First-principles data

Calculations on a nanosheet of ZrSnSe2Te2 (ε_biax = +2.4% in plane) with MS2 yield a vacuum work function of 5.78 eV.